When hexagonal CePO$_4$ is calculated with r²SCAN+U, the electron DOS effective mass is 15 m₀, the effective density of states at the conduction band edge at 300 K is 1.5e+21 cm^-3, the energy separation to the next conduction band of the same spin is 0.01 eV, the separation between the spin-up and spin-down conduction band minima is 0.06 eV, the DOS effective mass m*$_{DOS}$ (holes) is 26 m₀ and the valence band effective density of states N$_v$ at 300 K is 3.3e+21 cm^-3.
When monoclinic MgCo$_4$O$_8$ (C2/m, No. 12) is calculated with r²SCAN+U, the electron DOS effective mass is 7.4 m₀, the effective density of states at the conduction band edge at 300 K is 5.1e+20 cm^-3, the energy separation to the next conduction band of the same spin is 0.00 eV, the hole effective mass m$_h$* is 2.7 m₀, the DOS effective mass m*$_{DOS}$ (holes) is 2.8 m₀ and the valence band effective density of states N$_v$ at 300 K is 1.1e+20 cm^-3.
When cubic Sr$_2$AgAs (Fm$\bar{3}$m, No. 225) is calculated with r²SCAN+rVV10, the electron DOS effective mass is 1.1 m₀, the effective density of states at the conduction band edge at 300 K is 2.9e+19 cm^-3, the energy distance from the lowest conduction band to the next is 1.05 eV, the hole effective mass m$_h$* is 0.14 m₀, the DOS effective mass m*$_{DOS}$ (holes) is 0.61 m₀ and the valence band effective density of states N$_v$ at 300 K is 1.2e+19 cm^-3.
We ran r²SCAN+U on rhombohedral CaNi(SeO$_4$)$_2$ (R$\bar{3}$, No. 148) and found that its electron DOS effective mass is 0.32 m₀, its effective density of states at the conduction band edge at 300 K is 4.6e+18 cm^-3, its energy separation to the next conduction band of the same spin is 0.72 eV, its separation between the spin-up and spin-down conduction band minima is 0.07 eV, its hole effective mass m$_h$* is 4.1 m₀ and its DOS effective mass m*$_{DOS}$ (holes) is 6.0 m₀.
We ran r²SCAN+rVV10 on C4H4Br2O4 (P21/c) and found that its electron DOS effective mass is 5.2 m₀, its effective density of states at the conduction band edge at 300 K is 3e+20 cm^-3, its energy distance from the lowest conduction band to the next is 0.00 eV, its hole effective mass m$_h$* is 4.8 m₀, its DOS effective mass m*$_{DOS}$ (holes) is 4.3 m₀ and its valence band effective density of states N$_v$ at 300 K is 2.2e+20 cm^-3.
When CsPaOSe2 (P21/m) is calculated with r²SCAN+rVV10, the electron DOS effective mass is 23 m₀, the effective density of states at the conduction band edge at 300 K is 2.7e+21 cm^-3, the energy distance from the lowest conduction band to the next is 0.00 eV, the hole effective mass m$_h$* is 3.5 m₀, the DOS effective mass m*$_{DOS}$ (holes) is 5.0 m₀ and the valence band effective density of states N$_v$ at 300 K is 2.8e+20 cm^-3.
We ran r²SCAN+rVV10 on Rb2CuCl4 (Cmce) and found that its electron DOS effective mass is 5.5 m₀, its effective density of states at the conduction band edge at 300 K is 3.2e+20 cm^-3, its energy separation to the next conduction band of the same spin is 0.00 eV, its separation between the spin-up and spin-down conduction band minima is 3.53 eV, its hole effective mass m$_h$* is 0.99 m₀ and its DOS effective mass m*$_{DOS}$ (holes) is 1.3 m₀.
When tetragonal KBaPuO$_4$ (I4mm, No. 107) is calculated with DFT-r2SCAN, the electron DOS effective mass is 13 m₀, the effective density of states at the conduction band edge at 300 K is 1.2e+21 cm^-3, the energy separation to the next conduction band of the same spin is 0.18 eV, the hole effective mass m$_h$* is 4.2 m₀, the DOS effective mass m*$_{DOS}$ (holes) is 5.3 m₀ and the valence band effective density of states N$_v$ at 300 K is 3e+20 cm^-3.
We ran DFT-r2SCAN on monoclinic CeCuSe$_2$ (P2$_1$/c, No. 14) and found that its electron DOS effective mass is 4.0 m₀, its effective density of states at the conduction band edge at 300 K is 2e+20 cm^-3, its energy separation to the next conduction band of the same spin is 0.00 eV, its separation between the spin-up and spin-down conduction band minima is 0.17 eV, its hole effective mass m$_h$* is 5.2 m₀ and its DOS effective mass m*$_{DOS}$ (holes) is 2.5 m₀.
We ran r²SCAN+rVV10 on K2AgAlAs2 (Ibam) and found that its electron DOS effective mass is 0.16 m₀, its effective density of states at the conduction band edge at 300 K is 1.6e+18 cm^-3, its energy distance from the lowest conduction band to the next is 0.45 eV, its hole effective mass m$_h$* is 0.50 m₀, its DOS effective mass m*$_{DOS}$ (holes) is 1.2 m₀ and its valence band effective density of states N$_v$ at 300 K is 3.5e+19 cm^-3.
When triclinic C$_{17}$H$_{10}$ClN$_3$O$_2$ (P$\bar{1}$, No. 2) is calculated with r²SCAN+rVV10, the electron DOS effective mass is 4.7 m₀, the effective density of states at the conduction band edge at 300 K is 2.6e+20 cm^-3, the energy distance from the lowest conduction band to the next is 0.01 eV, the hole effective mass m$_h$* is 12 m₀, the DOS effective mass m*$_{DOS}$ (holes) is 8.9 m₀ and the valence band effective density of states N$_v$ at 300 K is 6.7e+20 cm^-3.
We ran DFT-r2SCAN on orthorhombic CaZnOS (Cmc2$_1$, No. 36) and found that its electron DOS effective mass is 0.32 m₀, its effective density of states at the conduction band edge at 300 K is 4.4e+18 cm^-3, its energy distance from the lowest conduction band to the next is 1.33 eV, its hole effective mass m$_h$* is 0.67 m₀, its DOS effective mass m*$_{DOS}$ (holes) is 0.99 m₀ and its valence band effective density of states N$_v$ at 300 K is 2.5e+19 cm^-3.
We ran r²SCAN+rVV10 on monoclinic C$_7$H$_6$FNO$_4$ (C2/c, No. 15) and found that its electron DOS effective mass is 5.9 m₀, its effective density of states at the conduction band edge at 300 K is 3.6e+20 cm^-3, its energy distance from the lowest conduction band to the next is 0.06 eV, its hole effective mass m$_h$* is 13 m₀, its DOS effective mass m*$_{DOS}$ (holes) is 10 m₀ and its valence band effective density of states N$_v$ at 300 K is 8.2e+20 cm^-3.
We ran r²SCAN+rVV10 on tetragonal Cs$_2$PaIBr$_5$ (I4mm, No. 107) and found that its electron DOS effective mass is 19 m₀, its effective density of states at the conduction band edge at 300 K is 2.1e+21 cm^-3, its energy separation to the next conduction band of the same spin is 0.00 eV, its DOS effective mass m*$_{DOS}$ (holes) is 22 m₀, its valence band effective density of states N$_v$ at 300 K is 2.6e+21 cm^-3 and its VB1–VB2 splitting in the spin channel of the VBM is 1.92 eV.
We ran DFT-r2SCAN on tetragonal Rb$_2$AuF$_5$ (P4/mmm, No. 123) and found that its electron DOS effective mass is 5.1 m₀, its effective density of states at the conduction band edge at 300 K is 2.9e+20 cm^-3, its energy distance from the lowest conduction band to the next is 4.30 eV, its hole effective mass m$_h$* is 1.1 m₀, its DOS effective mass m*$_{DOS}$ (holes) is 5.1 m₀ and its valence band effective density of states N$_v$ at 300 K is 2.9e+20 cm^-3.
We ran DFT-r2SCAN on orthorhombic Na$_3$Eu$_2$(BO$_3$)$_3$ (Amm2, No. 38) and found that its electron DOS effective mass is 18 m₀, its effective density of states at the conduction band edge at 300 K is 1.9e+21 cm^-3, its energy separation to the next conduction band of the same spin is 0.00 eV, its hole effective mass m$_h$* is 13 m₀, its DOS effective mass m*$_{DOS}$ (holes) is 13 m₀ and its valence band effective density of states N$_v$ at 300 K is 1.1e+21 cm^-3.
When monoclinic Rb$_2$Mn$_3$O$_4$ (C2/c, No. 15) is calculated with r²SCAN+U, the electron DOS effective mass is 0.41 m₀, the effective density of states at the conduction band edge at 300 K is 6.7e+18 cm^-3, the energy separation to the next conduction band of the same spin is 2.00 eV, the hole effective mass m$_h$* is 3.9 m₀, the DOS effective mass m*$_{DOS}$ (holes) is 6.3 m₀ and the valence band effective density of states N$_v$ at 300 K is 4e+20 cm^-3.
We ran r²SCAN+U+rVV10 on monoclinic Cs$_3$CuMn$_2$Cl$_9$ (C2/m, No. 12) and found that its electron DOS effective mass is 0.91 m₀, its effective density of states at the conduction band edge at 300 K is 2.2e+19 cm^-3, its energy separation to the next conduction band of the same spin is 3.55 eV, its hole effective mass m$_h$* is 1.7 m₀, its DOS effective mass m*$_{DOS}$ (holes) is 4.1 m₀ and its valence band effective density of states N$_v$ at 300 K is 2.1e+20 cm^-3.
When monoclinic Cs$_3$CeY$_2$Se$_6$ (C2/m, No. 12) is calculated with r²SCAN+rVV10, the electron DOS effective mass is 0.93 m₀, the effective density of states at the conduction band edge at 300 K is 2.2e+19 cm^-3, the energy separation to the next conduction band of the same spin is 0.16 eV, the separation between the spin-up and spin-down conduction band minima is 0.05 eV, the DOS effective mass m*$_{DOS}$ (holes) is 20 m₀ and the valence band effective density of states N$_v$ at 300 K is 2.2e+21 cm^-3.
When orthorhombic ZnNiTiO(PO$_4$)$_2$ (Pnma, No. 62) is calculated with r²SCAN+U, the electron DOS effective mass is 12 m₀, the effective density of states at the conduction band edge at 300 K is 9.8e+20 cm^-3, the energy separation to the next conduction band of the same spin is 0.00 eV, the separation between the spin-up and spin-down conduction band minima is 0.01 eV, the hole effective mass m$_h$* is 4.1 m₀ and the DOS effective mass m*$_{DOS}$ (holes) is 5.0 m₀.
When trigonal NaSrVF$_6$ (P312, No. 149) is calculated with r²SCAN+U, the electron DOS effective mass is 15 m₀, the effective density of states at the conduction band edge at 300 K is 1.5e+21 cm^-3, the energy separation to the next conduction band of the same spin is 2.12 eV, the separation between the spin-up and spin-down conduction band minima is 1.24 eV, the DOS effective mass m*$_{DOS}$ (holes) is 23 m₀ and the valence band effective density of states N$_v$ at 300 K is 2.8e+21 cm^-3.
When orthorhombic SnBrCl (Pnma, No. 62) is calculated with r²SCAN+rVV10, the electron DOS effective mass is 1.8 m₀, the effective density of states at the conduction band edge at 300 K is 5.9e+19 cm^-3, the energy distance from the lowest conduction band to the next is 0.00 eV, the hole effective mass m$_h$* is 1.4 m₀, the DOS effective mass m*$_{DOS}$ (holes) is 3.0 m₀ and the valence band effective density of states N$_v$ at 300 K is 1.3e+20 cm^-3.
We ran r²SCAN+U on rhombohedral ScCr(BO$_3$)$_2$ (R$\bar{3}$, No. 148) and found that its electron DOS effective mass is 2.8 m₀, its effective density of states at the conduction band edge at 300 K is 1.2e+20 cm^-3, its energy separation to the next conduction band of the same spin is 0.51 eV, its separation between the spin-up and spin-down conduction band minima is 0.65 eV, its hole effective mass m$_h$* is 2.4 m₀ and its DOS effective mass m*$_{DOS}$ (holes) is 3.5 m₀.
When tetragonal Rb$_3$HgCl$_5$ (I4/mcm, No. 140) is calculated with r²SCAN+rVV10, the electron DOS effective mass is 0.79 m₀, the effective density of states at the conduction band edge at 300 K is 1.8e+19 cm^-3, the energy distance from the lowest conduction band to the next is 0.58 eV, the hole effective mass m$_h$* is 12 m₀, the DOS effective mass m*$_{DOS}$ (holes) is 9.5 m₀ and the valence band effective density of states N$_v$ at 300 K is 7.4e+20 cm^-3.
We ran DFT-r2SCAN on monoclinic Fr$_2$Pb$_3$O$_6$ (C2/m, No. 12) and found that its electron DOS effective mass is 4.0 m₀, its effective density of states at the conduction band edge at 300 K is 2e+20 cm^-3, its energy distance from the lowest conduction band to the next is 1.34 eV, its hole effective mass m$_h$* is 6.0 m₀, its DOS effective mass m*$_{DOS}$ (holes) is 12 m₀ and its valence band effective density of states N$_v$ at 300 K is 1.1e+21 cm^-3.
When C2H10AlN (P21/c) is calculated with r²SCAN+rVV10, the electron DOS effective mass is 1.4 m₀, the effective density of states at the conduction band edge at 300 K is 4.1e+19 cm^-3, the energy distance from the lowest conduction band to the next is 0.16 eV, the hole effective mass m$_h$* is 3.2 m₀, the DOS effective mass m*$_{DOS}$ (holes) is 3.4 m₀ and the valence band effective density of states N$_v$ at 300 K is 1.6e+20 cm^-3.
When orthorhombic Na$_2$Ni$_3$Se$_4$ (Fmmm, No. 69) is calculated with DFT-r2SCAN, the electron DOS effective mass is 0.97 m₀, the effective density of states at the conduction band edge at 300 K is 2.4e+19 cm^-3, the energy distance from the lowest conduction band to the next is 1.20 eV, the hole effective mass m$_h$* is 1.3 m₀, the DOS effective mass m*$_{DOS}$ (holes) is 2.2 m₀ and the valence band effective density of states N$_v$ at 300 K is 8e+19 cm^-3.
When Rb4SiTe4 (P42/nmc) is calculated with r²SCAN+rVV10, the electron DOS effective mass is 1.5 m₀, the effective density of states at the conduction band edge at 300 K is 4.6e+19 cm^-3, the energy distance from the lowest conduction band to the next is 0.00 eV, the hole effective mass m$_h$* is 5.4 m₀, the DOS effective mass m*$_{DOS}$ (holes) is 11 m₀ and the valence band effective density of states N$_v$ at 300 K is 9.2e+20 cm^-3.
When rhombohedral KErTe$_2$ (R$\bar{3}$m, No. 166) is calculated with r²SCAN+rVV10, the electron DOS effective mass is 1.4 m₀, the effective density of states at the conduction band edge at 300 K is 4e+19 cm^-3, the energy distance from the lowest conduction band to the next is 1.91 eV, the hole effective mass m$_h$* is 0.50 m₀, the DOS effective mass m*$_{DOS}$ (holes) is 1.0 m₀ and the valence band effective density of states N$_v$ at 300 K is 2.5e+19 cm^-3.
We ran DFT-r2SCAN on CaSeO4 (Cmcm) and found that its electron DOS effective mass is 0.60 m₀, its effective density of states at the conduction band edge at 300 K is 1.2e+19 cm^-3, its energy distance from the lowest conduction band to the next is 0.98 eV, its hole effective mass m$_h$* is 3.6 m₀, its DOS effective mass m*$_{DOS}$ (holes) is 5.1 m₀ and its valence band effective density of states N$_v$ at 300 K is 2.9e+20 cm^-3.
We ran r²SCAN+U on triclinic NbV$_3$(PO$_4$)$_6$ (P1, No. 1) and found that its electron DOS effective mass is 9.3 m₀, its effective density of states at the conduction band edge at 300 K is 7.2e+20 cm^-3, its energy separation to the next conduction band of the same spin is 0.02 eV, its separation between the spin-up and spin-down conduction band minima is 0.22 eV, its hole effective mass m$_h$* is 24 m₀ and its DOS effective mass m*$_{DOS}$ (holes) is 8.4 m₀.
We ran r²SCAN+U on Ca2MnTiO6 (I4/m) and found that its electron DOS effective mass is 1.5 m₀, its effective density of states at the conduction band edge at 300 K is 4.5e+19 cm^-3, its energy separation to the next conduction band of the same spin is 0.38 eV, its hole effective mass m$_h$* is 2.0 m₀, its DOS effective mass m*$_{DOS}$ (holes) is 6.9 m₀ and its valence band effective density of states N$_v$ at 300 K is 4.6e+20 cm^-3.